First-principles data

Formula & Case & Theory & Remark & ¹⁷O quadrupole coupling C_Q (eQV_zz/h) [MHz] \\
\hline
amorphous InGaZnO4 quenched at 270 K/ps & O atom (bonded to 3 In and 1 Zn; 2.46 Å from the defect) at an O vacancy holding one H (charge -1; as H on metal; the missing O was bonded to 1 In, 1 Ga and 2 Zn; nearest metals Zn at 1.7 Å, Zn at 1.8 Å, Ga at 1.8 Å, In at 2.6 Å and Zn at 3.3 Å) & HSE06 on r²SCAN geometries & such values missed their lab check; a learned potential made the glass; it may ionize in a larger cell; metals trap two of the electrons, and in HSE06 such forms are almost never as stable as charge +1; the sign means little, as η is near 1 & -2.70 \\